Computed values

Ti₄CAs (I4̄m2, #119)
functional: PBE
E_f: -0.25 eV/atom

La₂Ir₂Ga₃Sb₃ (Cm, #8)
functional: PBE
E_f: -0.63 eV/atom

HfTiBr8 (P2)
functional: r2SCAN
remark: doubtful: it includes the strain energy of another functional's geometry
E_f: -1.63 eV/atom

Ba₂BiTaO₆ (P4/mmm, #123)
functional: LDA
remark: doubtful: it includes the strain energy of another functional's geometry
E_f: -2.72 eV/atom

Cu3Rh (R-3m)
functional: PBE
E_f: 0.03 eV/atom

Co₂PtIrSi₄ (Pm, #6)
functional: PBE
remark: doubtful: it includes the strain energy of another functional's geometry
E_f: -0.60 eV/atom

Mn6PbGe (P4/mmm)
functional: PBE
remark: not the ground state
E_f: 0.23 eV/atom

copper dichloride (CuCl₂) (P4/mmm, #123)
functional: PET-OMat-S (machine-learned potential)
remark: doubtful: it includes the strain energy of another functional's geometry
E_f: -0.48 eV/atom
lab value: CuCl2 (C2/m): formation enthalpy -0.7604 eV/atom (298 K)

B35 iron monogermanide, ferromagnetic
functional: PBEsol
E_f: -0.18 eV/atom

NaSmNi4Si2 (P-6m2)
functional: PBEsol
E_f: -0.40 eV/atom

SrCaPb₂O₆ (P4/mmm, #123)
functional: TPSS
remark: doubtful: it includes the strain energy of another functional's geometry
E_f: -1.56 eV/atom

MgCdO₂ (R3̄m, #166)
functional: r2SCAN
E_f: -2.09 eV/atom